DFT results

Within PET-OMat-S (machine-learned potential), a 2D sheet of NbW2S5Se (+3% uniaxial strain along a shortest lattice vector, other dimensions held) is found to have a strain energy per atom of 9.507 meV/atom and a uniaxial stress (tension positive) of 3.212 N/m.
Within PBE, tetragonal SrPbTi2O6 (P4/mmm) (+1% biaxial strain in the (001) plane) is found to have a strain energy per atom of 2.421 meV/atom and a mean in-plane stress σ_∥ (positive = tensile) of 3.091 GPa.
cubic Cd3ZnS4 (P-43m) (+1.5% shear strain between [001] and [110]) was studied in Stillinger-Weber (force field), where its strain energy per atom equals 0.723 meV/atom and its shearing stress equals 0.645 GPa.
cubic CaCl2 (Fm-3m) (+2.25% shear strain between [110] and [001]) was studied in revPBE, where its strain energy per atom equals 0.172 meV/atom and its shearing stress equals 0.087 GPa.
Within PBEsol, monoclinic Co2Ni2SiGe3 (Pm) (+1.6% biaxial strain in the (001) plane, other dimensions held) (remark: doubtful) is found to have a strain energy per atom of 7.819 meV/atom.
rhombohedral Al5P3As2 (R3m) (+1.5% biaxial strain in the (0001) plane) was studied in PET-MAD-S 1.6 (machine-learned potential), where its strain energy per atom equals 5.079 meV/atom and its mean in-plane stress σ_∥ (positive = tensile) equals 2.446 GPa.
Pt5Pd2NiSi8 (Pm) (-1.2% uniaxial strain along [010]) was studied in PET-OMat-S (machine-learned potential), where its strain energy per atom equals 0.789 meV/atom and its longitudinal stress in uniaxial tension (+) or compression (−) equals -1.374 GPa.
Within MACE-MPA-0+D3(BJ) (machine-learned potential), hexagonal-diamond Ge (P6_3/mmc) (-2.4% biaxial strain in the (10-10) plane, other dimensions held) is found to have a strain energy per atom of 17.52 meV/atom and a mean in-plane stress σ_∥ (positive = tensile) of -5.347 GPa.
Within MACE-MPA-0 (machine-learned potential), monoclinic LaAgSTe (P2_1/c) (-1.6% biaxial strain in the (010) plane) is found to have a strain energy per atom of 3.647 meV/atom and a mean in-plane stress σ_∥ (positive = tensile) of -1.458 GPa.
Within PBE, beta-Si3N4 (+1.6% uniaxial strain along [0001]) is found to have a strain energy per atom of 3.997 meV/atom and a longitudinal stress in uniaxial tension (+) or compression (−) of 7.482 GPa.
V2AlC MAX phase (+1.2% uniaxial strain along [11-20]) was studied in SevenNet-l3i5 (machine-learned potential), where its strain energy per atom equals 0.875 meV/atom and its longitudinal stress in uniaxial tension (+) or compression (−) equals 1.934 GPa.
Within TPSS, a sheet of C (+1% biaxial strain in its plane) is found to have a strain energy per atom of 6.054 meV/atom and an avg. in-plane σ_2D (tension > 0) of 3.962 N/m.